According to r2SCAN+rVV10, SH on Se's site in free-standing monolayer 2H-MoSe2 has a lowest-energy charge state for a mid-gap Fermi level of 1 e.
According to hybrid DFT (HSE06), interstitial S inside the layer in free-standing monolayer MoS2 (2H) under 2% biaxial compression has a lowest-energy charge state for a mid-gap Fermi level of 0.00 e, a most positive stable charge state of 1 e and a lowest stable charge state of -1 e.
At the hybrid DFT (HSE06) level, K adatom on freestanding monolayer 1T-SnS2 shows a lowest-energy charge state for a mid-gap Fermi level of 1 e, a most positive stable charge state of 1 e and a lowest stable charge state of 0.00 e.
At the rev-vdW-DF2 level, a vacancy of W in free-standing monolayer WS2 (2H) under 2% biaxial compression (remark: a further charge may be stable) shows a lowest-energy charge state for a mid-gap Fermi level of 0.00 e.
At the hybrid DFT (HSE06) level, Ta on B's site in free-standing monolayer h-BN shows a lowest-energy charge state for a mid-gap Fermi level of 0.00 e, a most positive stable charge state of 1 e and a lowest stable charge state of -1 e.
At the r2SCAN+rVV10 level, a vacancy of W in free-standing monolayer WSe2 (2H) under 2% biaxial compression shows a lowest-energy charge state for a mid-gap Fermi level of 0.00 e.
According to dielectric-dependent range-separated hybrid r2SCAN, F on Se's site in free-standing monolayer InSe has a lowest-energy charge state for a mid-gap Fermi level of 1 e, a most positive stable charge state of 1 e and a lowest stable charge state of -1 e.
According to hybrid DFT (HSE06), a vacancy of Te beside a vacancy of Te across the layer in free-standing monolayer 2H-MoTe2 has a lowest-energy charge state for a mid-gap Fermi level of 0.00 e, a most positive stable charge state of 0.00 e and a lowest stable charge state of -1 e.